At the DFT-r2SCAN level, a Co electrode on a-HfSiO₄ (remark: a learned potential made the glass; this method failed a lab check: effective work function on HfO₂) shows a Φm,eff of 4.469 eV. According to DFT-r2SCAN, a crystalline W electrode on a-Al₂O₃, with 7 O/nm² at the interface (remark: a learned potential made the glass; this method failed its lab check) has a Φm,eff of 5.106 eV. According to DFT-r2SCAN, a SnZn electrode on a-ZrO₂ (remark: a learned potential made the glass; this method failed a lab check: effective work function on HfO₂) has a Φm,eff of 4.036 eV. According to DFT-r2SCAN, a crystalline Mo₃NbC₄ electrode on a-ZrO₂, with 4.5 O/nm² at the interface (remark: a learned potential made the glass; this method failed its lab check) has a Φm,eff of 4.178 eV. At the DFT-r2SCAN level, a crystalline Ni₃Nb electrode on a-Al₂O₃, with 2 O/nm² at the interface (remark: a learned potential made the glass; this method failed its lab check) shows a Φm,eff of 4.495 eV. According to DFT-r2SCAN, a crystalline IrW electrode on a-HfSiO₄, with 2 O/nm² at the interface (remark: a learned potential made the glass; this method failed its lab check) has a Φm,eff of 4.884 eV. According to DFT-r2SCAN, a crystalline Ta₃AlN₄ electrode on a-ZrO₂, with 4.5 O/nm² at the interface (remark: a learned potential made the glass; this method failed its lab check) has a Φm,eff of 4.190 eV. According to DFT-r2SCAN, a Ta₃Ag electrode on a-SiO₂ (remark: a learned potential made the glass) has a Φm,eff of 3.882 eV, a work function of the metal surface exposed by separating the interface of 3.844 eV and a work of separation with slabs frozen at the interface geometry of 1.208 J/m2. According to DFT-r2SCAN, a largely disordered Os₃Ca electrode on a-HfO₂, with 4.5 O/nm² at the interface (remark: a learned potential made the glass; this method failed its lab check) has a Φm,eff of 4.086 eV. At the DFT-r2SCAN level, AlCr on amorphous HfO2 (remark: a learned potential made the glass; this method failed a lab check: effective work function on HfO₂) shows a Φm,eff of 3.340 eV. At the DFT-r2SCAN level, an Al₃W electrode on a-Al₂O₃ (remark: a learned potential made the glass; this method failed a lab check: effective work function on HfO₂) shows a Φm,eff of 3.815 eV. At the DFT-r2SCAN level, crystalline Mo3Ta on amorphous ZrO2 (remark: a learned potential made the glass; this method failed its lab check) shows a Φm,eff of 4.009 eV.